Si2Te3 (P-31m), sheet, 3 layers
functional: r²SCAN
calculated band gap: 0.00 eV
observed: bulk Si2Te3 (P-31c): band gap = 2.2 eV

tetragonal Al$_{3}$ZnAg$_{4}$Sr$_{2}$ (P-4m2, No. 115), Tl on the Al site (TlAl) (4-fold site), substituted fraction x = 1/12
functional: GGA-PBEsol
density of states N(E) averaged over approximately E$_{F}$ ± 0.4 eV: 0.539 states/eV per atom

H8CdC4N6S4 (P-1), neutral C vacancy (2-fold site), 46-atom cell, from the pure elements
functional: PET-OMat-S+D3(BJ) (machine-learned potential)
formation energy: 1.78 eV

tetragonal RhRu$_{4}$Sc$_{5}$ (P4/mmm, No. 123), (110) surface, 9.0-Å-thick slab
functional: optB88-vdW
density of states N(E) averaged over approximately E$_{F}$ ± 0.2 eV: 0.874 states/eV per atom

L10 manganese aluminum
functional: HSE
density of states N(E) averaged over approximately E$_{F}$ ± 0.4 eV: 0.364 states/eV per atom
spin polarization ratio near the Fermi energy: -44.99 %
maximum spin magnetic moment on a single atom: 3.906 Bohr magnetons
observed: MnAl (τ, P4/mmm): ordered moment = 1.94 μB (for Mn)

Sr2IrGe (R3m)
functional: PET-OMAD-S (machine-learned potential)
c$_{11}$: 81.75 GPa
c$_{12}$: 36.70 GPa
c$_{13}$: -0.01 GPa
c$_{33}$: -0.04 GPa
c$_{44}$: 0.00 GPa

BaCeN2 (P63/mmc), (11-20) surface, 9.1 Å film
functional: HISS
calculated band gap: 1.21 eV

rhombohedral ordered Cd$_{0.25}$Hg$_{0.75}$Te (R3m, No. 160), (11-20) surface, 11.5-Å-thick slab
functional: r2SCAN+D3(BJ)-ATM
calculated band gap: 0.82 eV